Simulation summary

[SCAN] Na4NiPdAs4 (space group C2/m) (remark: doubtful: it includes the strain energy of another functional's geometry): E_form = -0.50 eV/atom
[PBE+U] K₄CaCo₃F₁₂ (space group No. 2): E_form = -2.93 eV/atom
[PBE] Ga₂AlN₂Sb (space group No. 156): E_form = -0.54 eV/atom
[SevenNet-0 (machine-learned potential)] WSTe (space group P-3m1) (remark: doubtful: it includes the strain energy of another functional's geometry): E_form = -0.42 eV/atom
[r²SCAN] NaHF₂ (space group No. 166): E_form = -2.39 eV/atom [expt.: formation enthalpy -216.6 kcal/mol (298 K)]
[PBE] Na₄TaO₄ (space group No. 87): E_form = -1.84 eV/atom
[revPBE] CaCdSb (space group P-62m) (remark: doubtful: it includes the strain energy of another functional's geometry): E_form = -0.47 eV/atom
[PBEsol] Mn₃InC (space group No. 221): E_form = -0.05 eV/atom
[SevenNet-l3i5 (machine-learned potential)] LaTi2BiO6 (space group Cm): E_form = -2.63 eV/atom
[SevenNet-l3i5 (machine-learned potential)] MoNbS₄ (space group No. 187) (remark: doubtful: it includes the strain energy of another functional's geometry): E_form = -0.91 eV/atom
[PET-MAD-S 1.6 (machine-learned potential)] Mg2Hg3STe4 (space group Cm): E_form = -0.60 eV/atom
[PET-OMat-S (machine-learned potential)] Fe₅Co₃Ni₂ (space group No. 123): E_form = 0.00 eV/atom
[PBEsol] NbMnCoAl (space group F-43m): E_form = -0.36 eV/atom
[PET-OMAD-S (machine-learned potential)] Y₂CaSe₄ (space group No. 227): E_form = -1.88 eV/atom
[PBE] TaNb₂WC₂ (space group No. 156), P3m1-type order, 10% pairs of dissimilar atoms: E_form = -0.46 eV/atom
[PBEsol] Al₂InGa₃N₃As₃ (space group No. 157): E_form = -0.33 eV/atom